Simulation summary

compound  symmetry  method  remark  magnetic moment per atom [Bohr magnetons per atom]
ReC (rhenium monocarbide)  Pm-3m, #221  DFT (PBE)  -  0.00
CuScCl4  Cmcm  r²SCAN+D4  -  0.00
Sn2In2Cd  P-3m1, #164  r²SCAN+rVV10  -  0.00
GaONCl4  P1, #1  r²SCAN+D4  -  0.00
GaRu3Y2  R-3m, #166  r2SCAN meta-GGA  the magnetic order is undecided  0.33
NaAcBi2Te  P4/nmm  r²SCAN+rVV10  -  0.00
PbPdRa  P213, #198  r²SCAN+rVV10  -  0.00
Hg3ZrSe2Br6  C2/c  r²SCAN+rVV10  -  0.00